Computed values

formula, case, method, shortest O_ads–Mo_surf bond distance [angstrom]
"MeCHO adsorbed on Mo(110), with half a layer of O in threefold hollows (2×1)", "coverage 0.89 per nm², intact", vdW-DF2, 2.14